First-principles data

Task: estimate the LAK on r2SCAN geometries result for an O atom (bonded to 1 Ga and 2 Zn; 3.05 Å from the defect) at interstitial H (charge -1; as a hydroxyl; nearest metals Zn at 2.5 Å, Ga at 2.7 Å, In at 2.9 Å, Ga at 3.3 Å and Ga at 3.6 Å) in a-InGaZnO$_4$ (low density, 5.24 g/cc) (remark: such values missed their lab check; a learned potential made the glass; metals trap two of the electrons, and in HSE06 such forms are almost never as stable as charge +1; includes a lasting rearrangement of the glass; the sign means little, as η is near 1).
Answer: ¹⁷O quadrupole coupling constant (C_Q) 3.74 MHz

Task: estimate the harmonic transition-state theory on rev-vdW-DF2 result for Ta(NH$_3$)I$_4$* → Ta(NH$_2$)I$_4$* + H* on the N-terminated ε-TaN(10$\bar{1}$1) surface (remark: this method missed its lab check on barriers; only an estimate, as no saddle converged; further bonds break past the saddle).
Answer: log10 k$_f$(200 °C) in s⁻¹ 5.9, log10 k$_f$(300 °C) in s⁻¹ 7.1, log10 k$_f$(400 °C) in s⁻¹ 8.0 and log10 of the reverse rate constant in s⁻¹ at 300 °C, per site at unit coverages -4.8

Task: estimate the DFT-HSE06 result for DB_In (back bonds to 2 P + 1 O) near the Al$_2$O$_3$/InP interface on the In-terminated (001) face of InP (d = 0.4 Å into InP, measured from interface 1 (Al$_2$O$_3$ on the upper, cation-terminated (001) face of InP)) (remark: one site in one model; one charge is only metastable; this method failed its lab check on Si and SiC).
Answer: Franck–Condon (vertical) charge transition level, 0 → -1, above the InP valence band edge 1.87 eV, reorganisation energy released in charge state -1 after vertical charge transition from 0 0.43 eV, Franck–Condon (vertical) charge transition level, -1 → 0, above the InP valence band edge 0.85 eV, reorganisation energy released in charge state 0 after vertical charge transition from -1 0.59 eV and mass-weighted atomic displacement on charge capture or emission, ΔQ (0/-1) 5.5 amu^½ Å

Q: What does r2SCAN+rVV10//PBE0-D3(BJ) give for the gas-phase reaction Al(CH3)Cl2 → Al(CH3)Cl + Cl (remark: not checked against measurements)?
A: The heat of reaction, ΔH, at 298 K is 489.4 kJ mol⁻¹.

Task: estimate the r2SCAN+rVV10 result for an unsupported (001) nanosheet comprising 6 cationic layers of m-HfO$_2$ (P21/c) (uncapped, biaxial strain: -1.5%) (remark: not checked against measurements).
Answer: mean surface M–(μ_2-O) bond distance 2.01 angstrom, mean net Bader charge of surface O coordinated to 2 metal atoms -1.27 e, mean surface M–(μ_3-O) bond distance 2.04 angstrom, mean net Bader charge of surface O coordinated to 3 metal atoms -1.27 e, mean surface M–(μ_4-O) bond distance 2.22 angstrom and mean net Bader charge of surface O coordinated to 4 metal atoms -1.36 e

Q: What does r2SCAN-D4//ωB97X-D3(BJ) give for gaseous benzotriazole (remark: this method's mean absolute error is over its lab check's limit; more diffuse functions might bind the anion more; the ion is at best metastable; a dipole-bound anion wouldn't show in this basis)?
A: The EA_ad is 0.10 eV.

Q: What does ωB97M-V/C-PCM//B3LYP-D4 give for the cleavage of the Si–N bond of the silicon nitride cluster model SiF$_3$-NHSiH$_3$ by H$_3$PO$_4$ in aqueous solution (with 3 extra explicit water molecules and 1 M etchant, via an associative route) (remark: this method missed its lab check; ωB97M-V's Si-N barriers are far below those from measured etch rates)?
A: The overall free-energy barrier ΔG‡ (25 °C, largest climb from the reactants or any earlier minimum) is 44.0 kJ mol⁻¹ and the log10 of the per-bond transition state theory rate in s⁻¹ at 25 °C in 1 M etchant is 5.1.

Q: What does r2SCAN+rVV10 give for the reaction O(surface) + F2(g) → 2 F(surface) + 1/2 O2(g) on reconstructed, F-bearing fluorinated wurtzite ZnO(10$\bar{1}$0) after substitution of F for O (2.2 O sites per nm², 2 F per site) (1.34 nm² supercell) (remark: not checked against measurements; a rebuilt layer, which a real surface needn't reach)?
A: The integral reaction energy at this coverage, averaged from zero coverage is -4.73 eV.